First-principles data

When Au$_{12}$Ag$_{3}$Sb (space group #123) is calculated with DFT-r2SCAN, the real part ε$_{1}$ of the complex permittivity for 633 nm light is -14 and the imaginary part of the relative permittivity at 633 nm is 7.4.
When AuY$_{5}$ (space group #12) is calculated with DFT-r2SCAN, the net magnetization is 0.25 μB/atom.
When In$_{3}$CrLa$_{3}$Ge$_{2}$ (space group #189) is calculated with DFT-r2SCAN, the electric field gradient (EFG) V$_{zz}$ at germanium nuclei is -11.6 ×10²¹ V/m², the asymmetry parameter of the electric field gradient at Ge is 0.00, the magnitude of e²qQ/h at the Ge site is 55.0 MHz and the highest ν$_{NQR}$(Ge) is 9.16 MHz.
We ran r2SCAN+rVV10 on Ga$_{2}$SrAs$_{2}$ (space group #166) and found that its electric field gradient (EFG) V$_{zz}$ at strontium nuclei is -0.06 ×10²¹ V/m², its asymmetry parameter of the electric field gradient at Sr is 0.00, its magnitude of e²qQ/h at the Sr site is 0.427 MHz, its highest ν$_{NQR}$(Sr) is 0.071 MHz, its electric field gradient (EFG) V$_{zz}$ at gallium nuclei is -6.71 ×10²¹ V/m² and its asymmetry parameter of the electric field gradient at Ga is 0.00.
When Ba$_{8}$GeN$_{2}$ (space group #12) is calculated with r2SCAN+rVV10, the Ge magnetic moment is 0.09 Bohr magnetons.
When Rb3CaNi2F9 (space group P-3m1) is calculated with r2SCAN+U, the average Bader volume per Rb atom is 22.6 Å3, the average Bader volume per Ca atom is 11.1 Å3, the average Bader volume per Ni atom is 8.8 Å3 and the average Bader volume per F atom is 13.8 Å3.
When Ti$_{3}$ScBi$_{3}$O$_{12}$ (space group #7) is calculated with DFT-r2SCAN, the electron effective mass m* is 2.90 m_e.
When ordered Hf$_{0.5}$Zr$_{0.5}$C (space group #166) is calculated with DFT-r2SCAN, the interband contribution to ε$_{2}$ at 0.5 eV is 29, the interband contribution to ε$_{2}$ at 0.75 eV is 31, the interband contribution to ε$_{2}$ at 1 eV is 25, the interband contribution to ε$_{2}$ at 1.25 eV is 20, the interband contribution to ε$_{2}$ at 1.5 eV is 17 and the interband contribution to ε$_{2}$ at 2 eV is 15.
When InZnCu$_{6}$ (space group #187) is calculated with DFT-r2SCAN, the unscreened Drude plasma frequency ħω_p is 7.96 eV, the minimum unscreened ħω_p over polarizations is 7.41 eV, the lowest plasmon energy ħω_pl is 12.14 eV, the quasi-static Q$_{LSPR}$ (−ε$_{1}$/ε$_{2}$) at 633 nm is 3.2, the solar absorptance of an opaque sample is 20 % and the fraction of daylight transmitted by a 10-nm-thick film is 46 %.
We ran r2SCAN+rVV10 on NaLiBa2Br6 (space group P21/c) and found that its E_above_hull is 15 meV/atom, its cohesive energy is 3.84 eV per atom and its ρ is 4.34 g cm⁻³.
We ran r2SCAN shifted to the HSE06 gap+SOC on Na3TeCl7 (space group Cm) and found that its refractive index extrapolated to infinite wavelength is 1.89, its clamped-ion dielectric permittivity ε(∞) is 3.55, its refractive index at 589 nm is 1.98, its long-wavelength refractive-index anisotropy is 0.058, its birefringence at a wavelength of 589 nm is 0.068 and its Abbe number V$_{d}$ is 12.
We ran r2SCAN shifted to the HSE06 gap on Ca2OSe (space group P4/nmm) and found that its ordinary refractive index at 589 nm is 2.20 and its refractive index n in the crystallographic c direction at λ = 589 nm is 2.13.